DFT results

r²SCAN predicts that slip by 1/2[1-10] on (111) in Cu3Pd (space group Pm-3m) (between atomic planes 2.12 Å apart) (remark: not checked against measurements) has a unstable stacking fault energy (also relaxed sideways) of 264 mJ/m² and a fraction of the slip at the energy's maximum (also relaxed sideways) of 0.72.

PBEsol on r2SCAN geometries gives slip by 1/6[11-2] on (111) in GaSb (space group F-43m) (in the glide set, under 3% compressive strain along the plane's normal, counting the work against that constant stress) (remark: not checked against measurements) a unstable stacking fault energy (relaxed only along the normal) of 1183 mJ/m² and a fault energy after the whole slip (relaxed only along the normal) of 59.1 mJ/m².

HSE06 on r2SCAN geometries gives slip by 1/6[11-2] on (111) in gallium arsenide (space group No. 216) (glide set, free-hole concentration of 2×10²⁰ cm⁻³) (remark: not checked against measurements) a unstable stacking fault energy (relaxed only along the normal) of 1259 mJ/m² and a fault energy after the whole slip (relaxed only along the normal) of 43.6 mJ/m².

RPBE on r2SCAN geometries predicts that slip by 1/2[1-10] on (110) in CoSi2 (space group Fm-3m) (between atomic planes 1.88 Å apart) (remark: not checked against measurements) has a unstable stacking fault energy (relaxed only along the normal) of 1547 mJ/m².

LDA on r2SCAN geometries predicts that slip by 1/3[1-100] on (0001) in beryllium oxide (space group No. 186) (glide set, εzz = +3% with z normal to the slip plane, energies as enthalpies at the resulting constant σzz) (remark: not checked against measurements) has a unstable stacking fault energy (relaxed only along the normal) of 1714 mJ/m² and a fault energy after the whole slip (relaxed only along the normal) of 55.4 mJ/m².

HSE06 on r2SCAN geometries gives slip by 1/2[1-10] on (111) in boron nitride (space group No. 216) (glide-set slip) (remark: not checked against measurements; the true top may lie between two points) a unstable stacking fault energy (also relaxed sideways) of 3694 mJ/m².

LDA on r2SCAN geometries gives slip by 1/2[1-10] on (111) in zinc selenide (space group No. 216) (on the shuffle plane, slip plane stretched equibiaxially by 2%) (remark: not checked against measurements) a unstable stacking fault energy (relaxed only along the normal) of 892 mJ/m².

PBEsol on r2SCAN geometries predicts that slip by 1/2[1-10] on (111) in silicon carbide (space group No. 216) (shuffle-type slip, 2×10²⁰ e⁻/cm³ of free carriers) (remark: not checked against measurements) has a unstable stacking fault energy (relaxed only along the normal) of 3717 mJ/m².

r²SCAN predicts that slip by 1/2[1-10] on (111) in carbon (space group No. 227) (shuffle-type slip, 2×10²⁰ e⁻/cm³ of free carriers) (remark: not checked against measurements) has a unstable stacking fault energy (also relaxed sideways) of 8655 mJ/m² and a fraction of the slip at the energy's maximum (also relaxed sideways) of 0.5.

HSE06 on r2SCAN geometries gives slip by 1/2[1-10] on (111) in indium antimonide (space group No. 216) (on the shuffle plane, 3% out-of-plane stretch, constant-stress work term included) (remark: not checked against measurements; the cell has little or no gap) a unstable stacking fault energy (relaxed only along the normal) of 791 mJ/m².

RPBE on r2SCAN geometries predicts that slip by 1/6[11-2] on (111) in scandium trialuminide (space group No. 221) (interplanar spacing at the slip plane 2.43 Å, 3% tensile strain normal to the slip plane, work against the constant normal stress included) (remark: not checked against measurements) has a unstable stacking fault energy (relaxed only along the normal) of 374 mJ/m² and a fault energy after the whole slip (relaxed only along the normal) of 322 mJ/m².

LDA on r2SCAN geometries predicts that slip by 1/2[1-10] on (110) in beryllium telluride (space group No. 216) (remark: not checked against measurements; the true top may lie between two points) has a unstable stacking fault energy (also relaxed sideways) of 1139 mJ/m².

RPBE on r2SCAN geometries gives slip by 1/3[1-100] on (0001) in Hf (space group P63/mmc) (remark: not checked against measurements) a unstable stacking fault energy (relaxed only along the normal) of 434 mJ/m² and a fault energy after the whole slip (relaxed only along the normal) of 292 mJ/m².

LDA on r2SCAN geometries predicts that slip by 1/2[1-10] on (111) in AlSb (space group F-43m) (in the shuffle set, with 2×10²⁰ free electrons per cm³) (remark: not checked against measurements) has a unstable stacking fault energy (relaxed only along the normal) of 797 mJ/m².

r²SCAN gives slip by 1/6[11-2] on (111) in platinum (space group No. 225) (stretched by 3% perpendicular to the plane, with the work term for that constant stress included) (remark: not checked against measurements; the energy rises all the way to the end) a unstable stacking fault energy (relaxed only along the normal) of 247 mJ/m² and a fraction of the slip at the energy's maximum (relaxed only along the normal) of 1.

RPBE on r2SCAN geometries gives slip by 1/6[11-2] on (111) in ruthenium (space group No. 225) (stretched by 3% perpendicular to the plane, with the work term for that constant stress included) (remark: not checked against measurements) a unstable stacking fault energy (relaxed only along the normal) of 418 mJ/m² and a fault energy after the whole slip (relaxed only along the normal) of -349 mJ/m².

HSE06 on r2SCAN geometries predicts that slip by 1/3[1-100] on (0001) in InN (space group P63mc) (in the glide set, under 3% compressive strain along the plane's normal, counting the work against that constant stress) (remark: not checked against measurements) has a unstable stacking fault energy (relaxed only along the normal) of 1661 mJ/m² and a fault energy after the whole slip (relaxed only along the normal) of 140 mJ/m².

HSE06 on r2SCAN geometries gives slip by 1/2[110] on (001) in germanium (space group No. 227) (slip between atomic layers separated by 1.42 Å) (remark: not checked against measurements; the cell has little or no gap) a unstable stacking fault energy (relaxed only along the normal) of 2178 mJ/m².

PBEsol on r2SCAN geometries predicts that slip by 1/2[1-10] on (110) in cadmium selenide (space group No. 216) (remark: not checked against measurements) has a unstable stacking fault energy (also relaxed sideways) of 573 mJ/m².

LDA on r2SCAN geometries predicts that slip by 1/3[1-100] on (0001) in CdS (space group P63mc) (in the glide set) (remark: not checked against measurements) has a unstable stacking fault energy (relaxed only along the normal) of 708 mJ/m² and a fault energy after the whole slip (relaxed only along the normal) of 9.6 mJ/m².

LDA on r2SCAN geometries gives slip by [010] on (101) in iridium monosilicide (space group No. 62) (interplanar spacing at the slip plane 1.69 Å, lattice parameters b < a < c) (remark: not checked against measurements) a unstable stacking fault energy (also relaxed sideways) of 1055 mJ/m².

PBEsol on r2SCAN geometries predicts that slip by 1/6[11-2] on (111) in Rh (space group Fm-3m) (under 3% tensile strain along the plane's normal, counting the work against that constant stress) (remark: not checked against measurements) has a unstable stacking fault energy (relaxed only along the normal) of 431 mJ/m² and a fault energy after the whole slip (relaxed only along the normal) of 207 mJ/m².

HSE06 on r2SCAN geometries gives slip by 1/2[1-10] on (111) in beryllium selenide (space group No. 216) (shuffle set) (remark: not checked against measurements) a unstable stacking fault energy (also relaxed sideways) of 1342 mJ/m².

r²SCAN gives slip by 1/2[1-10] on (111) in aluminum (space group No. 225) (remark: not checked against measurements) a unstable stacking fault energy (relaxed only along the normal) of 464 mJ/m², a fraction of the slip at the energy's maximum (relaxed only along the normal) of 0.5 and a greatest restoring stress (relaxed only along the normal) of 5.37 GPa.